First-principles data

When the aqueous reaction with reactants HCl and In(OH)₂(NH₂)(H₂O) and products NH₃ and InCl(OH)₂(H₂O) (1 mol dm⁻³ in pure water, undissociated forms, no explicit solvent) is calculated with LC-ωPBE-D3(BJ)/SMD//B3LYP-D4 (remark: checked against only a few measurements), the Gibbs free energy of reaction at 25 °C is -48.6 kJ mol⁻¹. We ran PBE0-D3(BJ)//ωB97X-D3(BJ) on the Br⁻ + CoClBr⁺ ion-pair channel of gas-phase CoClBr₂ under electron impact (remark: not checked against measurements) and found that its thermodynamic threshold energy at 0 K is 8.36 eV. When MoO2Cl2 adsorbed on a full inhibitor layer of pyridine (bound by pyridine → C5H4N* + H*; 3.8 per nm²), less one molecule per cell, on bare C54 TiSi₂(001) surface (lateral cell area 1.57 nm², under 10 Pa of gas) is calculated with transition-state theory on r2SCAN+rVV10 (remark: not checked against measurements; the slab has a lower form; with estimated vibrations), the lg θeq for molecular adsorption at 400 °C, with no reactions considered is -1.6. We ran r2SCAN on R3m-phase InGaZnO₄ doped on the Zn site at Be/(Be + Zn) = 11.1 at.% (1.4×10²¹ Be atoms/cm³) (periodically doped crystal, Ga and Zn segregated by layer, neutral dopants, cell held at the pristine r2SCAN size and shape, no spin-orbit interaction) (remark: not checked against measurements) and found that its shift of the valence band maximum on doping, referenced to the host atomic cores is -0.071 eV, its retained spectral weight at the valence band maximum (VBM) is 82 %, its VBM weight on Be is 0.1 %, its dopant-induced CB edge shift (host-core reference) is 0.013 eV, its band-unfolding weight of the CBM state is 100 % and its Be character of the CBM is 0.6 %.